Calculated properties

VMo4Ge3 (space group I4/mcm), (101) surface, 6.5 Å film; r2SCAN meta-GGA; work function φ: 4.3 eV
Hg2Ir3Mo2Ni (space group I4mm); optB88-vdW (remark: doubtful: it includes the strain energy of another functional's geometry); formation energy: 0.0 eV/atom
(11-20) N4NbTa2V surface (space group P-6m2), 5.8 Å slab; PBEsol+DMFT; max. long-lived d moment (PM state): 0.897 μB; largest instantaneous d-electron local moment: 1.919 μB; quasiparticle mass enhancement factor m*/mb: 1.425
Mo2S7TeW2 (space group Pm), Bi_{Mo} defect (next to 5 S and 1 Te), sublattice concentration 1/4; DFT (PBEsol) (remark: doubtful); net magnetic moment of the simulation cell (spin only): 0.000 μB; max. atomic spin moment ms: 0.000 μB
BNb2Ru6 (space group Fm-3m), Ta_{Nb} defect, sublattice concentration 1/8; r²SCAN+SOC; substitution energy: -0.2 eV
Co3Fe2Ge (space group P-3m1); PET-OMat-S (machine-learned potential); formation energy: -0.1 eV/atom
(110) Co4Pt surface (space group I4/m), 12.0 Å slab; DFT (PBEsol); surface energy σ: 2.9 J/m^2
Hf5SSe9 (space group P1); r²SCAN+D3(BJ); a-axis length: 3.740 angstrom; lattice parameter b: 6.178 angstrom; length of lattice vector c: 16.24 angstrom